Calculated properties

Formula & Space group & System & Functional & Result & lab value \\
\hline
MgCd2SeTe2 & P3m1 & (11-20) surface, 6.8 Å film & PBE & specific surface energy 0.26 J m-2 & - \\
beta-N4Si3 (0001) & #176 & 7.3 Å thick layer & r2SCAN & ionisation energy 5.94 eV & - \\
Mg3Zn2O5 & C2/m & - & MACE-MPA-0 (machine-learned potential) & K0 158 GPa & - \\
In & P63/mmc & (0001) surface, 13.6 Å film & rSCAN & vacuum work function 4.07 eV & In (I4/mmm): work function = 4.09 eV (polycrystal, photoelectric effect) \\
N2NbTa & #38 & neutral tantalum vacancy defect (v_{Ta}), (11-20)-oriented, in-plane biaxial strain of +3%, supercell size 32 atoms & PBEsol & mean density of states in a window of roughly ±0.4 eV centred on EF 0.256 states/eV per atom & - \\
TiW7 & #10 & vanadium atom occupying a titanium lattice site, 1/4 substitution & PBE & substitutional energy 0.04 eV & - \\
Li4SrS2Br2 & P4/mmm & Ag substituting for Li, 1 in 16 & HSE06@PBE & calculated largest energy gap near the Fermi level 3.804 eV; calculated HOMO-LUMO gap 3.804 eV & - \\
CdMnO7V2 & #5 & - & PBE & average nearest-neighbor distance around Mn (CN = 6) 2.141 Å; average nearest-neighbor distance around Cd (CN = 6) 2.388 Å & - \\